{"compound": "monoclinic NiFe2Se4 (001) surface", "space_group": "C2/m", "system": "film 5.2 angstroms in thickness", "method": "DFT-LDA", "magnetic moment [μB/atom]": 0.09}
{"compound": "cubic MnIr3 (111) surface", "space_group": "Pm-3m", "system": "film 4.4 angstroms in thickness", "method": "r2SCAN+rVV10", "magnetic moment [μB/atom]": 0.86}
{"compound": "RhPdNiAl", "space_group": "F-43m", "system": "(110) surface, 4.2 Å film", "method": "HSE06 hybrid DFT", "magnetic moment [μB/atom]": 0.36}
{"compound": "monoclinic CoNiCu2", "space_group": "C2/m", "method": "r2SCAN meta-GGA", "magnetic moment [μB/atom]": 0.60}
{"compound": "tetragonal CaLaCo4P4 (101) surface", "space_group": "P4/mmm", "system": "film 7.1 angstroms in thickness", "method": "vdW-DF-C09", "magnetic moment [μB/atom]": 0.00}
{"compound": "Fe3Ir8", "system": "(100)-cut slab, slab thickness ca. 8 Å, Miller indices {510} in the underlying cubic lattice, Rh substitution at the outermost Ir positions", "method": "HSE06 hybrid DFT", "magnetic moment [μB/atom]": 1.11}
{"compound": "spinel manganese(IV) oxide", "method": "N12-SX", "remark": "not the ground state", "magnetic moment [μB/atom]": 1.00}
{"compound": "trigonal MnCr2O8", "space_group": "P-3", "system": "2D form, N = 2 layers", "method": "HSE06 hybrid DFT", "magnetic moment [μB/atom]": 0.27}
{"compound": "hexagonal U2Co3Ge", "space_group": "P63/mmc", "method": "DFT (PBEsol)", "magnetic moment [μB/atom]": 0.09}
{"compound": "tetragonal FeNi6Al", "space_group": "P4/mmm", "method": "DFT (PBEsol)", "magnetic moment [μB/atom]": 0.66}
{"compound": "hexagonal manganous oxide (MnO)", "space_group": "P-62m", "method": "r2SCAN+rVV10", "magnetic moment [μB/atom]": 2.38}
{"compound": "orthorhombic Li2MnBr2Cl2", "space_group": "Pmm2", "method": "r2SCANh", "magnetic moment [μB/atom]": 0.71}
{"compound": "monoclinic NdP5", "space_group": "P21/m", "method": "r2SCAN meta-GGA", "magnetic moment [μB/atom]": 0.51}
{"compound": "monoclinic HfZrV2Se8", "space_group": "C2/m", "system": "2D form, 1L", "method": "r2SCAN meta-GGA", "magnetic moment [μB/atom]": 0.19}
{"compound": "rhombohedral FeNi6 (10-11) surface", "space_group": "R-3", "system": "film 4.1 angstroms in thickness", "method": "HLE17", "magnetic moment [μB/atom]": 1.05}
{"compound": "hexagonal Sc2Fe3Al", "space_group": "P63/mmc", "method": "PBEsol+SOC", "magnetic moment [μB/atom]": 0.54}
{"compound": "cubic VMnFeCo (110) surface", "space_group": "F-43m", "system": "film 6.0 angstroms in thickness", "method": "r2SCAN meta-GGA", "remark": "doubtful", "magnetic moment [μB/atom]": 1.27}
{"compound": "tetragonal MnAg3S4 (100) surface", "space_group": "I-42m", "system": "film 5.6 angstroms in thickness", "method": "DFT-LDA", "magnetic moment [μB/atom]": 0.25}
{"compound": "monoclinic CrPd2Au6 (010) surface", "space_group": "C2/m", "system": "film 7.9 angstroms in thickness", "method": "r2SCAN+rVV10", "remark": "not the ground state", "magnetic moment [μB/atom]": 0.50}
{"compound": "monoclinic Ti2V2C3 (001) surface", "space_group": "C2/m", "system": "film 14.8 angstroms in thickness", "method": "HSE12s", "magnetic moment [μB/atom]": 0.16}
{"compound": "tetragonal MnPt7Si2 (100) surface", "space_group": "I4/mmm", "system": "film 7.9 angstroms in thickness", "method": "HSE06 hybrid DFT", "remark": "not the ground state", "magnetic moment [μB/atom]": 0.49}
{"compound": "monoclinic FeNi2B2", "space_group": "C2/m", "method": "r2SCAN meta-GGA", "magnetic moment [μB/atom]": 0.47}
{"compound": "tetragonal MnCoFe3Ni3", "space_group": "I4mm", "method": "HSE06 hybrid DFT", "magnetic moment [μB/atom]": 2.15}
{"compound": "SrCuO6I", "space_group": "P312", "system": "(11-20) surface, 10.3 Å film", "method": "HSE06 hybrid DFT", "magnetic moment [μB/atom]": 0.11}